Simulation summary

## hydrogen transfer to the surface (CH2* → CH* + H*) on Si-terminated TaSi2(10-12) with an initial Si adatom density of 15.7 nm⁻², 1.53 nm² of surface per periodic cell
harmonic transition-state theory on rev-vdW-DF2 results
remark: this method missed its lab check on clean surfaces' barriers; the layer has a lower arrangement that the search missed; the barrier may be too high, as the path starts above the reactants' lowest state; the surface itself rearranges; the layer is metastable; only an estimate, as no saddle converged
log10 of the forward rate coefficient in s⁻¹ at 200 °C: -4.1
log10 of the forward rate coefficient in s⁻¹ at 300 °C: -1.1
log10 of the forward rate coefficient in s⁻¹ at 400 °C: 1.0

## hfac (hexafluoroacetylacetonate) H-loss step Ir(hfac)(CO)2* → Ir(CF3C(O)CC(CF3)O)(CO)2* + H* on Ir(211) precovered with 7.7 NH per nm², 1.82 nm² cell, hfac: hexafluoroacetylacetonate
harmonic transition-state theory on optB88-vdW//rev-vdW-DF2 results
remark: the same calculation in rev-vdW-DF2 missed its lab check on clean surfaces' barriers; an adsorbed state may be short-lived; it may split as it lands; the barrier may be far too high, as the path may not begin at the reactant's lowest pose; may be too fast, as any rise to the separated fragments isn't counted
log10 of the forward rate coefficient in s⁻¹ at 200 °C: -3.4
log10 of the forward rate coefficient in s⁻¹ at 300 °C: -0.7
log10 of the forward rate coefficient in s⁻¹ at 400 °C: 1.2

## dissociation of BH2OC(CF3)(CHC(CF3)(O))* into hfac* and BH2* on the Ru(0001) surface, hfac: hexafluoroacetylacetonate
harmonic transition-state theory on r2SCAN+rVV10//rev-vdW-DF2 results
remark: the same calculation in rev-vdW-DF2 missed its lab check on barriers; a lower, chelated state may have been missed
log10 of the forward rate coefficient in s⁻¹ at 200 °C: 5.4
log10 of the forward rate coefficient in s⁻¹ at 300 °C: 6.7
log10 of the forward rate coefficient in s⁻¹ at 400 °C: 7.7

## Al(dmap)Cl2* → AlCl2* + dmap* on Ni2Al3(10-11) terminated by Al, dmap: 1-dimethylamino-2-propoxide
harmonic transition-state theory on RPBE//rev-vdW-DF2 results
remark: DFT didn't follow the whole path
log10 of the forward rate coefficient in s⁻¹ at 200 °C: 2.9
log10 of the forward rate coefficient in s⁻¹ at 300 °C: 4.7
log10 of the forward rate coefficient in s⁻¹ at 400 °C: 6.1
log10 of the reverse rate coefficient in s⁻¹ per surface site at 300 °C, for unit coverages of the reacting species: 3.4
log10 γ at 300 °C, γ = reaction probability per gas-surface collision: -7.6

## elementary step MoI4(ads) + SiH3(ads) → MoI3(ads) + SiH3I(ads) on Mo/Si-terminated tetragonal MoSi2(110)
harmonic transition-state theory on rev-vdW-DF2 results
remark: this method missed its lab check on barriers
common logarithm of the rate constant of the forward reaction in s⁻¹ per site, at 200 °C and unit coverages: 7.2
common logarithm of the rate constant of the forward reaction in s⁻¹ per site, at 300 °C and unit coverages: 8.2
common logarithm of the rate constant of the forward reaction in s⁻¹ per site, at 400 °C and unit coverages: 8.8
log10 of the reverse rate coefficient in s⁻¹ per surface site at 300 °C, for unit coverages of the reacting species: 10.6

## reaction Ta((CH3)3CN)(N(CH3)2)2N* + H* → Ta((CH3)3CN)(N(CH3)2)N* + HN(CH3)2* on N-terminated ε-TaN(10-11)
harmonic transition-state theory on RPBE//rev-vdW-DF2 results
common logarithm of the rate constant of the forward reaction in s⁻¹ per site, at 200 °C and unit coverages: -11.9
common logarithm of the rate constant of the forward reaction in s⁻¹ per site, at 300 °C and unit coverages: -7.7
common logarithm of the rate constant of the forward reaction in s⁻¹ per site, at 400 °C and unit coverages: -4.8
log10 of the reverse rate coefficient in s⁻¹ per surface site at 300 °C, for unit coverages of the reacting species: -6.1

## dissociation of adsorbed AlH2(N(CH3)3) into adsorbed AlH2 and adsorbed N(CH3)3 on Al-terminated NiAl(100)
harmonic transition-state theory on optB88-vdW//rev-vdW-DF2 results
remark: the same calculation in rev-vdW-DF2 missed its lab check on barriers; only an estimate, as no saddle converged
log10 of the forward rate coefficient in s⁻¹ at 200 °C: 4.6
log10 of the forward rate coefficient in s⁻¹ at 300 °C: 6.2
log10 of the forward rate coefficient in s⁻¹ at 400 °C: 7.2
log10 of the reverse rate coefficient in s⁻¹ per surface site at 300 °C, for unit coverages of the reacting species: 5.7

## the reaction MoCp(CO)2(NO)* → Mo(CO)2(NO)* + (Cp)* on Mo(111)
harmonic transition-state theory on rev-vdW-DF2 results
remark: this method missed its lab check on barriers; an adsorbate's ring lies on the surface, and has nearly left its metal; it probably has a faster way to split
log10 of the forward rate coefficient in s⁻¹ at 200 °C: 6.4
log10 of the forward rate coefficient in s⁻¹ at 300 °C: 7.7
log10 of the forward rate coefficient in s⁻¹ at 400 °C: 8.6

## dissociation of adsorbed Mo(CO)5 into adsorbed Mo(CO)4 and CO on the Si-terminated Mo5Si3(110) surface
harmonic transition-state theory on RPBE//rev-vdW-DF2 results
remark: a ligand is bound by another atom than usual
log10 of the forward rate coefficient in s⁻¹ at 200 °C: 7.8
log10 of the forward rate coefficient in s⁻¹ at 300 °C: 8.8
log10 of the forward rate coefficient in s⁻¹ at 400 °C: 9.4

## splitting of surface-bound SiH3CH3 into surface-bound SiH2CH3 and one hydrogen adatom on the Si termination of C54-TiSi2(111) precovered with N(CH3)2 at an areal density of 3.7 nm⁻², 1.36 nm² of surface per periodic cell
harmonic transition-state theory on RPBE//rev-vdW-DF2 results
remark: the barrier may be too high, as the path starts above the reactants' lowest state; the layer rearranges into a higher form than its reference, and a lower one may exist; the reactant is unbound in this method, so this means little
log10 of the forward rate coefficient in s⁻¹ at 200 °C: -1.7
log10 of the forward rate coefficient in s⁻¹ at 300 °C: 0.5
log10 of the forward rate coefficient in s⁻¹ at 400 °C: 2.0

## CHCO(ads) → CH(ads) + CO(ads) on Rh(100)
harmonic transition-state theory on RPBE//rev-vdW-DF2 results
log10 of the forward rate coefficient in s⁻¹ at 200 °C: 10.0
log10 of the forward rate coefficient in s⁻¹ at 300 °C: 10.5
log10 of the forward rate coefficient in s⁻¹ at 400 °C: 10.8
log10 of the reverse rate coefficient in s⁻¹ per surface site at 300 °C, for unit coverages of the reacting species: -0.9

## the reaction AlH(CH3)2* + RuF5* → AlH(CH3)2F* + RuF4* on Al/Ru-terminated RuAl(110)
harmonic transition-state theory on optB88-vdW//rev-vdW-DF2 results
remark: the same calculation in rev-vdW-DF2 missed its lab check on barriers; close to its periodic image, so may depend on the cell's size; only an estimate, as no saddle converged
common logarithm of the rate constant of the forward reaction in s⁻¹ per site, at 200 °C and unit coverages: 3.1
common logarithm of the rate constant of the forward reaction in s⁻¹ per site, at 300 °C and unit coverages: 4.9
common logarithm of the rate constant of the forward reaction in s⁻¹ per site, at 400 °C and unit coverages: 6.1
log10 of the reverse rate coefficient in s⁻¹ per surface site at 300 °C, for unit coverages of the reacting species: -4.1